Computed values

Task: estimate the HSE06 result for Cd substituting for Ga (site 2 of 2) in Ga2AlB2As5 [R3m] (1 in 6).
Answer: substitution energy E_sub 1.65 eV

Task: estimate the rVV10 result for an antimony substitutional on selenium (SbSe) (site 1 of 3) in S2Se6TaW3 [P-6m2] (1 in every 18 substituted).
Answer: substitution energy E_sub 1.81 eV

Task: estimate the r2SCAN result for a vanadium substitutional on titanium (8-fold site) in Si3Ti5 [P63/mcm] (1 in every 30 substituted).
Answer: substitution energy E_sub 0.04 eV

Q: What does r2SCAN+D3(BJ) give for W substituting for Sc in Heusler ScCu2Ga [Fm-3m] (1 in 8)?
A: The substitution energy E_sub is 2.77 eV.

Q: What does r2SCAN give for Nb substituting for In in wurtzite InN [P63mc] (1 in 18)?
A: The substitution energy E_sub is -1.36 eV.

Q: What does r2SCAN+D3(BJ) give for Te substituting for S in InSbS [C2/m] (1 in 12)?
A: The substitution energy E_sub is 0.70 eV.

Q: What does r2SCAN give for Al substituting for Ni (site 1 of 2) in TiNi2 [P63/mmc] (1 in 24)?
A: The substitution energy E_sub is -0.95 eV.

Q: What does PBEsol give for Na substituting for Ti in TiAl2 [Cmmm] (1 in 12)?
A: The substitution energy E_sub is 2.54 eV.

Q: What does r2SCAN give for Mo substituting for In (6-fold site) in Pt2In3 [P-3m1] (1 in 18)?
A: The substitution energy E_sub is 2.29 eV.

Task: estimate the PBEsol result for Pb substituting for Si in FeSi [Pm-3m] (1 in 16).
Answer: substitution energy E_sub 5.27 eV

Q: What does PBEsol give for a sulfur substitutional on oxygen (SO) (1-fold site) in F3O4PSn3 [P1] (1 in every 12 substituted)?
A: The substitution energy E_sub is 3.01 eV.

Task: estimate the HSE06 result for a manganese substitutional on ruthenium (MnRu) (site 1 of 2) in Ba4LaO12Ru3 [C2/m] (1 in every 6 substituted) (remark: doubtful: it includes the strain energy of another functional's geometry).
Answer: substitution energy E_sub -2.04 eV

Q: What does r2SCAN give for a nickel substitutional on silver (NiAg) in AgAu2Mn [I-4m2] (1 in every 9 substituted)?
A: The substitution energy E_sub is 0.14 eV.

Task: estimate the PET-OMat-S (machine-learned potential) result for a silicon substitutional on arsenic (SiAs) in As2BaO8Zr [P-3] (1 in every 6 substituted).
Answer: substitution energy E_sub -3.28 eV

Q: What does r2SCAN+SOC give for Ga substituting for Zn in Sr2Ag3Zn [Fmmm] (1 in 6) (remark: doubtful: it includes the strain energy of another functional's geometry)?
A: The substitution energy E_sub is -0.23 eV.

Q: What does r2SCAN give for an iodine substitutional on tellurium (ITe) (site 3 of 4) in Mo3Te8Ti [Pmm2] (1 in every 16 substituted) (remark: doubtful: it includes the strain energy of another functional's geometry)?
A: The substitution energy E_sub is -0.46 eV.

Task: estimate the rev-vdW-DF2 result for a cadmium substitutional on aluminum (CdAl) (12-fold site) in Al6Co5 [C2/m] (1 in every 18 substituted) (remark: doubtful: it includes the strain energy of another functional's geometry).
Answer: substitution energy E_sub 1.99 eV

Q: What does WC give for W substituting for Ag in delafossite AgInO2 [R-3m] (1 in 7) (remark: doubtful: it includes the strain energy of another functional's geometry)?
A: The substitution energy E_sub is 2.03 eV.

Task: estimate the HSE06 result for Mg substituting for Cu in LaCuCdAs2 [P3m1] (1 in 6).
Answer: substitution energy E_sub -0.39 eV

Q: What does r2SCAN give for an antimony substitutional on arsenic (SbAs) (site 4 of 4) in Al2AsP [P1] (1 in every 8 substituted)?
A: The substitution energy E_sub is 1.24 eV.

Task: estimate the MS-PBEl result for a tin substitutional on aluminum (SnAl) (site 2 of 3) in AgAl8Y2 [Cmmm] (1 in every 24 substituted) (remark: doubtful: it includes the strain energy of another functional's geometry).
Answer: substitution energy E_sub 0.16 eV

Q: What does HSE06 give for a tantalum substitutional on arsenic (TaAs) in AsCu3S4 [P-43m] (1 in every 4 substituted) (remark: doubtful: it includes the strain energy of another functional's geometry)?
A: The substitution energy E_sub is -3.27 eV.

Q: What does r2SCAN+SOC give for a potassium substitutional on strontium (KSr) in AgPdSr2 [P4/mmm] (1 in every 16 substituted) (remark: doubtful: it includes the strain energy of another functional's geometry)?
A: The substitution energy E_sub is 1.01 eV.

Q: What does r2SCAN give for a beryllium substitutional on magnesium (BeMg) in chalcopyrite GeMgP2 (1 in every 10 substituted)?
A: The substitution energy E_sub is 0.85 eV.

Q: What does rVV10 give for a bismuth substitutional on selenium (BiSe) (site 3 of 4) in GaIn3Se4 [R3m] (1 in every 16 substituted)?
A: The substitution energy E_sub is 1.53 eV.

Q: What does r2SCAN+D4 give for As substituting for S (site 2 of 3) in Cd2STe [P3m1] (1 in 9) (remark: doubtful: it includes the strain energy of another functional's geometry)?
A: The substitution energy E_sub is 2.00 eV.

Task: estimate the PBEsol result for a cadmium substitutional on aluminum (CdAl) (site 2 of 3) in Al3AsP2 [Cmc21] (1 in every 36 substituted) (remark: doubtful).
Answer: substitution energy E_sub 1.73 eV

Task: estimate the r2SCAN result for Bi substituting for S (next to 3 Mo) in WMo3S4Te4 [P-6m2] (1 in 16) (remark: doubtful: it includes the strain energy of another functional's geometry).
Answer: substitution energy E_sub 2.00 eV

Q: What does HSE06 give for Na substituting for Sr (14-fold site) in Sr5Bi2O2 [P4/mmm] (1 in 20) (remark: doubtful: it includes the strain energy of another functional's geometry)?
A: The substitution energy E_sub is 2.40 eV.

Q: What does vdW-DF3-opt2 give for Cd substituting for Al in Ag4Cu3Al [P3m1] (1 in 4) (remark: doubtful: it includes the strain energy of another functional's geometry)?
A: The substitution energy E_sub is 0.44 eV.

Task: estimate the HSE06 result for a gold substitutional on palladium (AuPd) (site 3 of 3) in Pd5Pt3 [R-3m] (1 in every 20 substituted) (remark: doubtful: it includes the strain energy of another functional's geometry).
Answer: substitution energy E_sub 0.06 eV

Task: estimate the r2SCAN result for Nb substituting for Ti in TiCo2Al [P4/mmm] (1 in 8).
Answer: substitution energy E_sub 0.88 eV